Computed values

substitutionally In-doped w-CdS (P6_3mc), In on 6.25% of the Cd sites, 1.2×10²¹ cm⁻³, ordered neutral dopants, r2SCAN+rVV10 lattice parameters of the pristine host, spin-orbit coupling neglected | r2SCAN (remark: not checked against measurements; the mass is rough, as the band is strongly mixed) | band velocity relative to the undoped band's (corrected for the array's band folding, at the Fermi surface): 0.94
polar orthorhombic (Pca21) ZrO2 with Mg on 3.12% of the cation sites and Mo on 3.12% of the cation sites, stress-free, one quasi-random Zr30MgMoO64 cell, lowest unconstrained path found for polarization reversal in 32 formula units | LDA (remark: not checked against measurements) | switching barrier: 22.5 meV per formula unit
β-Si$_{3}$N$_{4}$ (space group P6$_{3}$/m), Tc at the Si position, charge 0, spin 1/2, about Cs symmetry, nucleus: N with 2 Si at 1.70 to 1.72 Å and 1 Tc at 1.87 Å, 1.87 Å from the atom with the most spin | r2SCAN on HSE06 geometries (remark: in a test radical the isotropic part was over 25% off the all-electron value) | isotropic ¹⁴N hyperfine coupling a: -2.26 MHz | axial ¹⁴N hyperfine coupling b (A∥ = a + 2b): -0.56 MHz
the reaction cyclo[C(CF3)CHC(CF3)OSiHO]* → SiHOC(CF3)(CHC(CF3)(O))* on Ir(111) | r2SCAN+rVV10//rev-vdW-DF2 (remark: the same calculation in rev-vdW-DF2 missed its lab check) | activation barrier from the adsorbed reactant: 0.74 eV
B migration (outward) at PtSi(011) (Si termination), cell axes b < a < c, 1.3 B per nm², starting at the favoured site 2.37–4.73 Å deep and ending at the favoured site ≤ 2.37 Å deep | rev-vdW-DF2 + harmonic transition-state theory (remark: not checked against measurements; a host atom moved far off its site) | log10 of the rate constant in s⁻¹ (200 °C): 2.5 | log10 of the rate constant in s⁻¹ (300 °C): 4.3 | log10 of the rate constant in s⁻¹ (400 °C): 5.6
TiN/o-HfO$_{2}$/TiN stack in short circuit ((001)-oriented Pca2_1 film, Ti-terminated (111) electrodes), 8 cation planes thick, rock-salt TiN strained to fit the film, abrupt single-domain model, polarization counted from cubic fluorite, with 1 O added for each outermost cation at its top interface, polarized away from the top interface | r2SCAN+rVV10 (remark: not checked against measurements) | out-of-plane electric field in the film (negative if it opposes the polarization): -1.4 MV/cm
2H-MoS$_{2}$:Ta (P63/mmc, [Ta] = 5.8×10²⁰ cm⁻³, 3.12% of Mo sites), bulk layered material, ordered neutral dopants, lattice constants fixed at pristine r2SCAN+rVV10 values, SOC neglected | r2SCAN on r2SCAN+rVV10 geometries (remark: not checked against measurements) | Fermi level below the valence band edge (undoped host with as many holes in rigid bands): 0.321 eV | density of states at the Fermi level (undoped host with as many holes in rigid bands): 2.9e+21 per eV per cm³
clean In$_{0.5}$Ga$_{0.5}$As(110), I atom (in H2ISi; bonded to Si) of reacted SiH2I2 (split into H2ISi (on As) and I (on In)), coverage = 0.69/nm2 | HSE06 ΔSCF on r2SCAN+rVV10 geometries (remark: not checked against measurements; the alloy is an ordered stand-in; other products may be lower) | core-level I 3d5/2 binding-energy shift (relative to I bonded to Si in gaseous SiH2I2): -1.35 eV
amorphous In-Ga-O with In:Ga = 1:2, O atom (bonded to 1 In and 2 Ga; 2.83 Å from the defect) at interstitial H (charge -1; as H on metal; nearest metals Ga at 1.7 Å, In at 2.1 Å, Ga at 2.5 Å, Ga at 3.1 Å and Ga at 3.4 Å) | HSE06 on r2SCAN geometries (remark: such values missed their lab check; a learned potential made the glass; usually not the lowest form at this charge) | quadrupole coupling C_Q of ¹⁷O: 4.18 MHz
ZB GaAs, Se–O complex (Se$_\text{As}$–O$_\text{As}$), charge +1, spin 1/2, about Cs symmetry, nucleus: As with 4 Ga at 2.43 to 2.46 Å, 6.32 Å from the atom with the most spin | r2SCAN on HSE06 geometries (remark: this charge is never the stable one) | net spin on the atom (in its Voronoi cell): 0.013 electrons
the reaction Cu(cyclo[CH2CH2CHCHCH2CHCHCH])(hfac)* → Cu(hfac)* + cyclo[CH2CH2CHCHCH2CHCHCH]* on Al/Cu-terminated θ-CuAl2(101), hfac: hexafluoroacetylacetonate | harmonic transition-state theory on rev-vdW-DF2 (remark: this method missed its lab check on barriers; a bond is so stretched that an adsorbate may be little more than its pieces) | log10 of the forward rate constant in s⁻¹ (200 °C): 9.5 | log10 of the forward rate constant in s⁻¹ (300 °C): 10.1 | log10 of the forward rate constant in s⁻¹ (400 °C): 10.4
an O vacancy with added Cl near the interface of orthorhombic HfO2(100) on amorphous SiO2, 0.3 Å into the orthorhombic HfO2 from interface 1 | HSE06 (remark: one site in one model) | net spin moment (charge state +1): 0.00 μB | length of the Cl atom's shortest bond, to Hf (charge state +1): 2.491 Å | intrinsic atomic orbital (IAO) charge of the Cl atom (charge state +1): -0.24 e
a single Ru adatom on Pt(111) under 1.5% of biaxial compression | PBEsol (remark: not checked against measurements) | hopping diffusion barrier in the easiest direction: 0.222 eV
amorphous In-Zn-O with In:Zn = 1:2, O atom (bonded to 1 In and 2 Zn; to 2 In and 2 Zn without the defect; 2.77 Å from the defect) at an O vacancy holding two H (charge +2; as one H on metal and a hydroxyl; the missing O was bonded to 1 In and 3 Zn; nearest metals Zn at 1.9 Å, Zn at 2.0 Å, In at 2.2 Å, Zn at 2.2 Å and Zn at 2.8 Å) | r2SCAN (remark: not checked against measurements; a learned potential made the glass; without the cell's charged background, about 0.2 eV higher per unit of positive charge; with the core hole its sign may differ) | initial-state O 1s binding-energy shift (relative to its element's mean in the defect-free film): -0.19 eV | initial-state O 1s binding-energy shift (relative to the same atom without the defect): 0.27 eV
an extra Mn atom in amorphous Al2O3, charge 0, mean over cells' lowest sites | HSE06 on r2SCAN geometries (remark: not checked against measurements; a learned potential made the glass; an electronic state is unsure) | solution energy (against a free Mn atom): -0.14 eV
thermal ALD of Al3Ti on Al-terminated Al3Ti(110) from Ti(N(CH3)2)3Cp, then AlH(CH3)2, doses: 10 Pa for 2 s then 100 Pa for 10 s, with 5 s purges | a mean-field microkinetic model on r2SCAN+rVV10//rev-vdW-DF2 (worse than guessing on published processes) (remark: this model missed its lab check; the model has no sink for the precursor's carbon, so any that stays limits growth; the cycles deposit an excess of the co-reactant's metal, with solid C favoured; the co-reactant alone keeps depositing its own metal; not yet steady) | net Al growth per cycle (400 °C): 27000 atoms/nm² | net Ti growth per cycle (400 °C): 0.00 atoms/nm²
shorted FeCAP made of (001)-oriented Pca21 Hf$_{0.5}$Zr$_{0.5}$O$_{2}$ and W(110) electrodes, 8 cation layers thick, ordered alloy under +2% biaxial strain, bcc W strained to match the film, abrupt interfaces, single domain, polarization relative to cubic fluorite | RPBE on r2SCAN+rVV10 geometries (remark: the same calculation in r2SCAN+rVV10 missed its lab check; includes any change in the interface's bonding) | change in the electron barrier on polarization switching (pointing away from the electrode minus toward it): -0.61 eV
one Se atom on suspended 1H-MoS$_{2}$ monolayer with a closest-spaced top–bottom pair of S vacancies | r2SCAN+rVV10 (remark: r2SCAN+rVV10 missed the one such barrier measured; bonds of the sheet break open; only between two bound sites, not for getting free; assumes that the spin changes freely) | barrier to pass through the sheet from where it lands: 3.60 eV
bare, distorted (100) surface of cubic TaN, surface Ta atom (bonded to 5 N, and to S of the adsorbate; 0.7 Å below the adsorbate-free surface's top heavy atom) beside intact adsorbed H2S, coverage = 0.65/nm2 | RPBE ΔSCF on r2SCAN+rVV10 geometries (remark: its lab check passed, but had no case like this; the thin slab distorts; the surface is metastable, as it has a lower form; the slab is probably too thin, so it may be 0.4 eV off; at best metastable, as a reacted form is lower) | core-level Ta 4f7/2 binding-energy shift (relative to the substrate's own line): -0.16 eV
amorphous Ga-Zn oxide (Ga:Zn = 1:1), Zn atom (bonded to 4 O; 2.44 Å from the defect) at interstitial H (charge -1; as a hydroxyl; nearest metals Zn at 2.4 Å, Zn at 2.4 Å, Zn at 2.5 Å, Zn at 2.6 Å and Ga at 2.7 Å) | r2SCAN (remark: such values missed their lab check; a learned potential made the glass; metals trap two of the electrons; includes a lasting rearrangement of the glass) | quadrupole coupling C_Q of ⁶⁷Zn: -16.7 MHz | field-gradient asymmetry η: 0.53
intermediate of the gas-phase ligand exchange ScCp2Cl + AlCl3 → ScCpCl2 + AlCpCl2, singlet, with both the reactant and the product bonds | ωB97X-D3(BJ) | Sc-C distance (bond that the reaction breaks): 2.42 Å | Sc-C Mayer bond order (bond that the reaction breaks): 0.66 | Al-Cl distance (bond that the reaction breaks): 2.23 Å | Al-Cl Mayer bond order (bond that the reaction breaks): 0.72 | Sc-Cl distance (bond that the reaction forms): 2.49 Å | Sc-Cl Mayer bond order (bond that the reaction forms): 0.58
Si(111):H with one H per top Si, etch step (*Si)GeCl3 + Cl(g) → *Si• + GeCl4(g) (Cl• breaking the last Ge-Si back bond, from the Ge side), 1.15 nm² surface cell | HSE06-D3(BJ)//r2SCAN+rVV10 (remark: this method missed its lab check on barriers; its electronic state is in doubt; semilocal DFT tends to lower or remove radicals' barriers) | activation barrier (from the adsorbed state): 0.45 eV | reverse barrier (from the adsorbed products): 1.39 eV
N vacancy plus Cl close to the interface between SiO$_{2}$ and a polar face of GaN, 1.3 Å deep in GaN, interface 1, Ga-face (0001) GaN/SiO$_{2}$ | r2SCAN (remark: one site in one model; the defect moves or rebonds away from this site; not checked against measurements) | binding energy (positive if bound) relative to a free Cl atom (charge +1 before and after): 2.05 eV
GaN (P63mc) at a doping level of 1.2×10²¹ cm⁻³ (2.78% substitution of N by As), neutral dopants arranged periodically, fixed undoped r2SCAN cell, without spin-orbit interaction | HSE06 on r2SCAN geometries (remark: not checked against measurements) | shift of the conduction band edge on doping (aligned at the host's cores): 0.058 eV | spectral weight kept by the conduction band edge: 95 % | share of the conduction band edge on As: 0.9 %
clean ZrN(100) surface, ordered monolayer of the phosphonic acid C6H7O3P (R-PO(OH)2 → RPO3H* + ½ H2, R = phenyl) | rev-vdW-DF2 (remark: this kind of calculation missed its lab check) | packing density with the lowest energy per molecule (out of 3.18, 3.82 and 4.77): 3.82 molecules/nm²
gaseous SiMe2(CF3), name: dimethyl(trifluoromethyl)silicon | G0W0@ωB97X-D3(BJ)//ωB97X-D3(BJ) (remark: not checked against measurements) | binding energy of occupied level 1 (counted from the highest, with levels of like energy grouped): 8.7 eV | binding energy of occupied level 2 (counted from the highest, with levels of like energy grouped): 11.8 eV | binding energy of occupied level 3 (counted from the highest, with levels of like energy grouped): 12.0 eV | binding energy of occupied level 4 (counted from the highest, with levels of like energy grouped): 14.6 eV | binding energy of occupied level 5 (counted from the highest, with levels of like energy grouped): 14.6 eV | binding energy of occupied level 6 (counted from the highest, with levels of like energy grouped): 14.7 eV
Rh (space group Fm-3m), substitutional Bi atom | r2SCAN | Bader charge of Bi: 0.67 e | magnetic moment of Bi: 0 μB | relaxation volume: 8.9 Å³ | shortest Bi-Rh distance: 2.76 Å
BiSbTe$_{3}$ (space group P2/m), C at the Bi position, ordered alloy | HSE06 | distance from the C atom to its nearest neighbour, Te (charge +1): 2.06 Å | displacement of the C atom from the lattice site (charge +1): 1.33 Å | distance from the C atom to its nearest neighbour, Te (charge 0): 2.09 Å | displacement of the C atom from the lattice site (charge 0): 1.28 Å | distance from the C atom to its nearest neighbour, Te (charge -1): 2.23 Å | displacement of the C atom from the lattice site (charge -1): 0.54 Å
gas-phase dissociative electron attachment e⁻ + SeCl(OtBu) → SeCl + OtBu⁻ | CCSD(T)//ωB97X-D3(BJ) (remark: not checked against measurements) | thermochemical threshold energy at 0 K: 0.61 eV
transition state of the gas-phase ligand exchange SiH2(OCH3)2 + SiH4 → SiH3OCH3 + SiH3OCH3, singlet reaction channel | ωB97X-D3(BJ) | Si-O distance (breaking bond): 1.74 Å | Si-O Mayer bond order (breaking bond): 0.76 | Si-H distance (breaking bond): 1.63 Å | Si-H Mayer bond order (breaking bond): 0.56 | Si-H distance (forming bond): 1.79 Å | Si-H Mayer bond order (forming bond): 0.37
the gas-phase ligand exchange Ru(CH3)Cp(CO)2 + SiH3N(CH3)2 → Ru(N(CH3)2)Cp(CO)2 + SiH3CH3 | transition-state theory with Eckart tunneling on ωB97M-V//ωB97X-D3(BJ) (remark: not checked against measurements) | log10 of the reaction probability per collision (100 °C, high-pressure limit): -41.9 | log10 of the reaction probability per collision (200 °C, high-pressure limit): -34.6 | log10 of the reaction probability per collision (300 °C, high-pressure limit): -29.8 | log10 of the reaction probability per collision (400 °C, high-pressure limit): -26.4
an N vacancy with added 2 H near the interface of Al2O3 on GaN(0001), 0.9 Å into the GaN from interface 2, the N face, (000-1), of GaN against Al2O3 | HSE06 (remark: one site in one model) | net spin moment (charge state 0): 1 μB | largest Hirshfeld spin of one atom, on Ga (charge state 0): 0.24 μB